Calculated properties

Within r2SCAN+rVV10, tetrakis(dimethylamido)titanium adsorbed on a full inhibitor layer of acetic acid (bound by AcOH + OH* → C2H3O2* + H2O; 3.4 per nm²), less one molecule per cell, on amorphous SiO2 with 4.1×10¹⁴ OH/cm² (lateral cell area: 1.45 nm²) (remark: not checked against measurements; one patch of a glass that a learned potential made; the slab has a lower form) is found to have a molecular E_ads, negative for exothermic adsorption of -0.81 eV.